First-principles data

α-cristobalite SiO2(101) with 4.9 Si-H per nm², etch step (*O)3SiH + HF(g) + H2O(g) → (*O)3SiF + H2(g) + H2O(g) (HF replacing H, with H2O as the proton's relay), lateral cell size: 1.63 nm² | r2SCAN+rVV10 (remark: charges from the smooth valence density) | Bader charge of the reacting Si atom at the transition state 3.19 e | Bader charge of the reacting F atom at the transition state -0.84 e | Bader charge of the reacting O atom at the transition state -1.27 e